[r2SCAN+U] K2NaFeO3 (space group Cmme): maximum spin moment within an atomic sphere = 3.66 μ_B
[DFT (r2SCAN)] monoclinic Sc3MgIn2 intermetallic (space group C2/m): maximum spin moment within an atomic sphere = 0.27 μ_B
[DFT (r2SCAN)] monoclinic yttrium manganese germanide Y2MnGe2 (space group C2/m): maximum spin moment within an atomic sphere = 3.64 μ_B
[DFT (r2SCAN)] tetragonal TaCo4Zn3 intermetallic (space group I4/mmm): maximum spin moment within an atomic sphere = 1.25 μ_B, energy by which the best altermagnetic configuration is favored over the best non-altermagnetic one = -54 meV per magnetic atom
[DFT (r2SCAN)] orthorhombic tungsten chromium phosphide WCrP (space group Pnma): maximum spin moment within an atomic sphere = 1.59 μ_B, energy by which the best altermagnetic configuration is favored over the best non-altermagnetic one = -18 meV per magnetic atom
[DFT (r2SCAN)] tetragonal V4MnGa intermetallic (space group P4/mmm): maximum spin moment within an atomic sphere = 3.13 μ_B
[DFT (r2SCAN)] monoclinic lithium magnesium uranium sulfide Li3Mg2US6 (space group C2/m): maximum spin moment within an atomic sphere = 1.19 μ_B
[DFT (r2SCAN)] tetragonal MoCrAl intermetallic (space group I4mm): maximum spin moment within an atomic sphere = 1.79 μ_B
[r2SCAN+U+rVV10] trigonal CrHgSbCl6 (space group P312): maximum spin moment within an atomic sphere = 2.74 μ_B
[DFT (r2SCAN)] hexagonal cesium chromium hydride CsCrH3 (space group P63/mmc): maximum spin moment within an atomic sphere = 2.83 μ_B
[r2SCAN+U+rVV10] monoclinic lithium titanium chloride LiTiCl4 (space group P2/m): maximum spin moment within an atomic sphere = 0.81 μ_B
[DFT (r2SCAN)] tetragonal Al2CuPt2CrTi2 (space group P-4m2): maximum spin moment within an atomic sphere = 0.46 μ_B